Simulation summary

crystal; method; remark; rate per path of exchange with a surface atom (25 °C) [s⁻¹]; rate per path of exchange with a surface atom (100 °C) [s⁻¹]; rate per path of exchange with a surface atom (250 °C) [s⁻¹]; rate per path of exchange with a surface atom (400 °C) [s⁻¹]
a single W adatom on Cu(100) with Al in a quarter of its top layer; transition-state theory on RPBE with r²SCAN+rVV10's prefactor; "not checked against measurements; the adatom is metastable, as it's lower once it enters or rearranges the surface; probably depends on the cell's size; functionals disagree on its spin; the added element's arrangement is assumed; the prefactor is assumed, and may be tenfold off"; 1.4e+07; 1.6e+08; 2.6e+09; 1.2e+10
single W adatom atop a coherently strained Pd monolayer on W(110); transition-state theory on r²SCAN+rVV10; "not checked against measurements; the added element's arrangement is assumed; the prefactor is assumed, and may be tenfold off"; 3.2e+07; 3.6e+08; 5.7e+09; 2.6e+10